DFT results

[r2SCAN meta-GGA] TaNbP2 [Pc]: lattice parameter a = 4.712 angstrom, lattice parameter b = 4.713 angstrom, cell length c = 6.174 angstrom, ρ = 8.800 g/cm^3, mean distance to the closest neighbouring atom = 2.530 angstrom, angle β between the conventional lattice vectors a and c = 112.4 deg
[r2SCAN meta-GGA] tetragonal ScTiN2 [P4/mmm, No. 123]: DOS near EF (about ±0.2 eV) = 0.282 states/eV per atom, average electron speed at the Fermi level = 6.550 10⁵ m/s